Simulation summary

[r²SCAN ΔSCF on r²SCAN+rVV10 geometries] O-covered Ir(111) (0.25 ML, fcc sites, 2×2), surface Ir atom (bonded to 9 Ir, and to Cl of the adsorbate; 1.2 Å below the adsorbate-free surface's top heavy atom; one of 2 alike) beside intact adsorbed SiHCl3, coverage 0.98 × 10¹⁴ cm⁻² (remark: its lab check passed, but had no case like this; partly dissociated, with a bond stretched by over 18%; at best metastable, as a reacted form is lower): core-level Ir 4f7/2 binding energy (from the Fermi level, calibrated to one measured line) = 60.48 eV, core-level Ir 4f7/2 binding-energy shift (relative to the substrate's own line) = -0.33 eV, initial-state part of the Ir 4f7/2 shift (relative to the substrate's own line) = -0.40 eV, final-state (screening) part of the Ir 4f7/2 shift (relative to the substrate's own line) = 0.07 eV